Simulation summary

With DFT (PBEsol), we obtain for the (110) surface of GaBi2 (I4/mmm) (13.2 Å film) an electronic density of states near the Fermi level (within about 0.2 eV) of 0.542 states/eV per atom.
With vdW-DF-cx, we obtain for the (100) surface of ZrNi2Si2 (I4/mmm) (11.2 Å film) an electronic density of states near the Fermi level (within about 0.2 eV) of 0.762 states/eV per atom.
Calculations on the (110) facet of orthorhombic La₃RhAu intermetallic (Cmcm, No. 63) (11.7 Å thick) with DFT (r2SCAN) yield an electronic density of states near the Fermi level (within about 0.2 eV) of 1.030 states/eV per atom.
Calculations on the (101̄1) facet of rhombohedral Nb₇Rh₆ intermetallic (R3̄m, No. 166) (4.4 Å thick) with hybrid DFT (HSE06) yield an electronic density of states near the Fermi level (within about 0.2 eV) of 0.912 states/eV per atom.
With DFT (PBEsol), we obtain for orthorhombic AlAsGa₂N₂ (Imm2, No. 44) an electronic density of states near the Fermi level (within about 0.2 eV) of 0.123 states/eV per atom, a Voigt–Reuss–Hill shear modulus of 55.91 GPa, a Young's modulus (Voigt–Reuss–Hill average) of 146.6 GPa, a Poisson's ratio (Hill) of 0.311, an empirically estimated Vickers hardness of 8.443 GPa and an isotropic aggregate VP of 6.264 km s⁻¹.
Calculations on the (001) facet of cubic tellurium (Te) (Pm3̄m, No. 221) (9.5 Å thick) with r2SCAN+D3(BJ)+SOC yield an electronic density of states near the Fermi level (within about 0.2 eV) of 0.610 states/eV per atom.
Calculations on rhombohedral yttrium gallium selenide Y₂Ga₂Se(112̄0) (R3̄m, No. 166) (6.1 Å thick) with rSCAN yield an electronic density of states near the Fermi level (within about 0.2 eV) of 0.638 states/eV per atom.
With DFT (r2SCAN), we obtain for the (10-11) surface of Ni6ZnGa8 (R-3) (11.1 Å film) an electronic density of states near the Fermi level (within about 0.2 eV) of 0.411 states/eV per atom.
With hybrid DFT (HSE06), we obtain for hexagonal As₂Cr₃Fe₃Ge(101̄0) (P6̄2m, No. 189) (20.4 Å thick) an electronic density of states near the Fermi level (within about 0.2 eV) of 0.184 states/eV per atom, a spin polarization near EF of 10.33 % and a largest on-site spin moment of 3.490 μB.
With r2SCAN+D3(BJ)-ATM, we obtain for the (110) surface of Ti5In4Ga (P4/mmm) (6.2 Å film) an electronic density of states near the Fermi level (within about 0.2 eV) of 1.254 states/eV per atom.
With HISS, we obtain for the (101) facet of tetragonal Nb₂MoGa₂ intermetallic (P4/mbm, No. 127) (6.2 Å thick) an electronic density of states near the Fermi level (within about 0.2 eV) of 0.390 states/eV per atom.
Calculations on the (100) surface of ScFeC2 (P4/nmm) (9.9 Å film) with hybrid DFT (HSE06) yield an electronic density of states near the Fermi level (within about 0.2 eV) of 0.230 states/eV per atom, a spin polarization near EF of -24.58 % and a largest on-site spin moment of 3.034 μB.